First-principles data

## C₁₆H₆F₄N₂O₂ (No. 14), P = 6 GPa
HISS results
remark: doubtful
hole effective mass (harmonic mean over directions): 2.482 m0

## LaZrPd6 (P4/mmm)
AM05 results
remark: doubtful: it includes the strain energy of another functional's geometry
heat of formation: -0.81 eV atom⁻¹